Simulation summary

DFT (PBEsol) predicts that the (100) facet of Zn5SeTe4 (I-4m2) (film thickness 6.4 Å) has a surface energy of 0.4 J/m^2.
HSE06 hybrid DFT predicts that the (010) facet of VNiSi (vanadium nickel silicide) (Pnma) (film thickness 3.5 Å) has a total magnetic moment per atom of 0.5 Bohr magnetons per atom.
HSE06 hybrid DFT predicts that Mg4AlSn (P4/mmm) has a DOS within ~0.4 eV of EF of 0.291 states/eV per atom.
r2SCAN meta-GGA gives a neutral vacant cadmium site (Vac_Cd) (site 2 of 4) in MgCd4Hg3S8 (magnesium cadmium mercury sulfide) (P3m1) (cell size N_atoms = 48) a mean outward relaxation of the nearest neighbours around the defect of -0.109 Å and a maximum atomic displacement in the host lattice of 0.191 Å.
vdW-DF2 predicts that W2MoVSe8 (tungsten molybdenum vanadium selenide) (Pmm2) has a DOS within ~0.4 eV of EF of 0.428 states/eV per atom.
HSE12s gives Pt3Si (platinum silicide) (I4/mcm) a calculated energy gap of 0.0 eV.
r2SCAN+rVV10 gives GaAlPSb (Cm) an electron band mass of 0.23 mₑ.
MS0 predicts that the (100) facet of BaMg2AgZn intermetallic (I4mm) (film thickness 4.6 Å) has an electron work function of 2.7 eV.
OFR2 gives the (010) surface of Sr2GeO4 (Fddd) (7.8 Å film) an E_vac − E_CBM of 2.7 eV.
DFT-LDA predicts that the (010) facet of CoCrP2 (cobalt chromium phosphide) (P2_1/m) (film thickness 10.7 Å) has a total magnetic moment per atom of 0.1 Bohr magnetons per atom.
DFT (PBEsol) gives RuCo2Pt2Al5 (Amm2) a DOS within ~0.4 eV of EF of 0.374 states/eV per atom.
HSE06 hybrid DFT gives the (100) facet of ZrCoBC (P4/nmm) (film thickness 6.7 Å) a calculated energy gap of 0.0 eV.